r²SCAN+rVV10, for the best-conducting or the mean polarisation gives Hg3I (I4/mmm, no. 139) a threshold energy for interband transitions to give ε″ = 1 (most conductive or averaged polarisation) of 0.41 eV.